r2SCAN run on Hf₂Sb₂H (201̄) in C2/m, #12 finished: electron work function = 4.2 eV